Calculated properties

r2SCAN gives Ba2Pd2Ga3 (C2/m) an unscreened Drude plasma energy of 3.56 eV, a lowest unscreened intraband plasma energy over electric-field directions of 2.99 eV, a lowest plasmon energy of 10.64 eV, a Q<sub>LSP</sub> (−ε′/ε″) at 633 nm of 0.04, a total solar absorptance of an opaque surface of 44 % and a daylight transmittance of a 10 nm film of 30 %.

r2SCAN+rVV10 gives Ba2 Bi5 Sn4 (C2/m, no. 12) a R(450 nm) of 62 %, a R(550 nm) of 64 %, a R(633 nm) of 65 % and a R(650 nm) of 65 %.

r2SCAN+rVV10 predicts that Ce2 Na3 Pa1 Se6 (C2/m, no. 12) has a formation energy of -1.8 eV atom⁻¹.

r2SCAN predicts that Cu3 Fe1 Pt4 (P4/mmm, no. 123) has a minimum Fe–Pt interatomic distance of 2.63 Å and a minimum Pt–Cu interatomic distance of 2.63 Å.

r2SCAN predicts that Ag2 Se3 Si1 (P2<sub>1</sub>/c, no. 14) has a formation energy of -0.3 eV atom⁻¹.

r2SCAN predicts that Ga3 Mg3 Ni1 Pd2 (P-62m, no. 189) has a mean Bader charge on magnesium atoms of 1.59 e, a mean Bader charge on nickel atoms of -0.92 e, a mean Bader charge on palladium atoms of -1.61 e and a mean Bader charge on gallium atoms of -0.21 e.

r2SCAN+rVV10 gives C<sub>13</sub>H<sub>9</sub>BF<sub>2</sub>N<sub>2</sub>S (Cc, no. 9) a CBM effective mass of 4.10 m_e.

r2SCAN predicts that As1 C2 S3 Sc6 (C2/m, no. 12) has a n(Sc 3d) per atom summed over filled states of 1.8, a n(C 2p) per atom summed over filled states of 3.5, a normalized first moment of the occupied C 2p projected density of states about E<sub>F</sub> of -2.30 eV, a n(As 4s) per atom summed over filled states of 1.5, a normalized first moment of the occupied As 4s projected density of states about E<sub>F</sub> of -11.45 eV and a n(As 4p) per atom summed over filled states of 4.0.

r2SCAN+U predicts that Br2 Cu3 F6 Sn1 (C2/m, no. 12) has a n(Br 4p) per atom summed over filled states of 5.5, a normalized first moment of the occupied Br 4p projected density of states about E<sub>F</sub> of -2.77 eV, a n(F 2p) per atom summed over filled states of 5.6 and a normalized first moment of the occupied F 2p projected density of states about E<sub>F</sub> of -5.28 eV.

r2SCAN gives Al1 Bi1 O6 Os1 (P312, no. 149) a minimum Al–O interatomic distance of 1.90 Å, a minimum Os–O interatomic distance of 1.92 Å and a minimum Bi–O interatomic distance of 2.36 Å.

r2SCAN+rVV10 predicts that Cd1 Cl8 I2 (C2/c, no. 15) has a volume per atom of 29 Å³/atom.

r2SCAN gives Pd14 Ti1 Zr1 (P4/mmm, no. 123) an unscreened plasma frequency of 3.96 eV, a root-mean-square Fermi velocity of 3.20 ×10⁵ m/s, a product of electrical resistivity ρ and carrier mean free path λ of 12.2 ×10⁻¹⁶ Ω m², a minimum unscreened plasma frequency of 3.48 eV, a maximum Drude plasma frequency of 4.17 eV and an electrical resistivity times electron mean free path (ρ·λ) for transport along the best axis of 11.4 ×10⁻¹⁶ Ω m².